At the r2SCAN+SOC level, CdTlF$_6$ in R$\bar{3}$ shows a volume per atom of 16.7 A^3/atom.
According to DFT-r2SCAN, ordered Ge$_{0.75}$Si$_{0.25}$ in P3m1 (under biaxial strain of -2% in the (0001) plane) has a (0001) out-of-plane strain of 0.537 %.
At the DFT-r2SCAN level, NbMo2AlC2 in P63/mmc shows a phonon-limited in-plane resistivity ρ$_{ab}$ at 300 K of 36.34 μΩ cm, an e-ph resistivity at 300 K (I ∥ c) of 94.37 μΩ cm, a λ$_{ep}$ of 0.715 and an electronic mean free path ℓ at 300 K of 2.822 nm.
At the DFT-PBEsol level, NbZrTa$_2$N$_4$ in Pmm2 shows a ΔE$_f$ of -1.42 eV/atom.